Calculated properties

- low-density amorphous InGaZnO4 (5.53 g/cm³), O atom (bonded to 2 In and 2 Zn; 2.53 Å from the defect) at an O vacancy (charge 0; the missing O was bonded to 2 In and 2 Zn; nearest metals In at 1.6 Å, In at 1.9 Å, Zn at 2.4 Å, Zn at 3.1 Å and Ga at 3.6 Å): r2SCAN (remark: not checked against measurements; a learned potential made the glass; with the core hole its sign may differ) O 1s binding energy shift without final-state effects, relative to the O average in the defect-free film -0.01 eV, initial-state O 1s core-level binding energy shift relative to the same atom in the defect-free structure 0.09 eV